First-principles data

With HSE06 ΔSCF on r²SCAN+rVV10 geometries, we obtain for an O atom (in C6H15O3Ti; bonded to C and Ti) of the adsorbed product of the step O-Ti(OiPr)3* + H2O → O-Ti(OH)(OiPr)2* + iPrOH (earlier: Ti(OiPr)4 binds at O-H and loses OiPr as iPrOH) on hydroxylated m-HfO$_{2}$($\bar{1}$11) with terminal and bridging OH coverages of 2.3 and 2.3 nm⁻² (surface coverage 0.76 nm⁻²) (remark: not checked against measurements; the product may have lower forms) a ΔE$_{B}$(O 1s) relative to O bonded to C and Ti in the free TTIP molecule of -0.05 eV. With r²SCAN+rVV10, we obtain for the band of the Si-O stretch of OH bonded to Hf and Si (mixed with the torsion of OH bonded to Si; 2 modes per cell) at the reacting site before the step Hf-O-H* + HfCl4 → Hf-O-HfCl3* + HCl (earlier: HfCl4 binds at O-H and loses Cl as HCl, then H2O replaces the grafted group's Cl with OH, releasing HCl (three times)) on (101)-oriented alpha-cristobalite SiO$_{2}$ with 4.9 Q3 Si-OH surface sites per nm² (computational cell 1.6 nm² in area) (remark: not checked against measurements) an IR intensity per cell from the dynamic dipole normal to the surface of 20 km/mol.